Calculated properties

Formula; Space group; System; Functional; Remark; Result
In2Sn7; No. 162; (0001)-plane biaxial strain: -0.5%; DFT (PBEsol); -; "density of states N(E) averaged over approximately E_F ± 0.2 eV 0.439 states/eV per atom; mean biaxial stress (tension positive) -0.651 GPa"
CaLu3Se4; Cmmm; -; LDA+SOC; -; density of states N(E) averaged over approximately E_F ± 0.2 eV 0.420 states/eV per atom
TaRuCu4; No. 216; -; DFT (r2SCAN); -; cell volume per atom 12.5 Å³ per atom
Sn2SeTe; Pmn21; +0.8% uniaxial strain along [100]; TASK; -; calculated minimum direct energy gap 1.397 eV
AgCuAl2S4; No. 121; -; LAK; -; hole eff. mass (directional harmonic avg.) 0.912 m0
Pd2AuIn; No. 123; -; DFT (PBEsol); -; "density of states N(E) averaged over approximately E_F ± 0.2 eV 0.182 states/eV per atom; mean magnitude of the group velocity on the Fermi surface 6.210 10⁵ m/s; Voigt–Reuss–Hill shear modulus 61.51 GPa; E_Hill 164.3 GPa; elastic modulus C11 227.5 GPa; elastic modulus C12 127.0 GPa"
CsNa2SbSe4; No. 121; under uniaxial strain of -0.8% in the [100] direction; mBEEF; -; "hole eff. mass (directional harmonic avg.) 3.750 m0; total energy per atom referenced to zero strain -0.192 meV per atom; uniaxial stress σ (positive in tension) -0.181 GPa"
LiZrIrSn; No. 216; -; PET-OMat-S (machine-learned potential); -; ΔE_f -0.77 eV atom⁻¹
calcium fluorotitanate; No. 225; (001)-plane biaxial strain: +2%; PET-MAD-S 1.6 (machine-learned potential); -; "total energy per atom referenced to zero strain 7.303 meV per atom; mean biaxial stress (tension positive) 3.132 GPa"
BaNi2Ga5; Immm; -; DFT (r2SCAN); -; elastic-constant Debye temperature T_D 333.4 K
C12H10Cl2ZnN2O4; P-1; -1.5% uniaxial strain along [100]; rVV10; doubtful: the cell isn't fully relaxed; cell volume per atom 10.3 Å³ per atom
Hf4Co2Cu; No. 166; under uniaxial strain of +1.2% in the [0001] direction; DFT (r2SCAN); -; "lattice constant a 4.413 Å; unit-cell parameter c 21.54 Å; crystal density 12.28 g/cm³; mean nearest-neighbour distance 2.651 Å; minimum first-shell distance around Co 2.623 Å; distance from Co to its farthest first-shell neighbor 3.107 Å"
MoMnFeZn; F-43m; -; TM; -; magnetic moment per atom 0.23 μ_B/atom
cubic strontium titanium trioxide; No. 221; (111) plane strained biaxially by +2.4%, remaining dimensions unchanged; DFT (PBEsol); -; "total energy per atom referenced to zero strain 17.93 meV per atom; mean biaxial stress (tension positive) 9.609 GPa"
Sr3Al2SnGe; No. 44; -; BEEF-vdW; -; calculated E_g 0.00 eV
Cd2GeSe4; No. 42; -; hybrid DFT (HSE06); -; calculated E_g 2.31 eV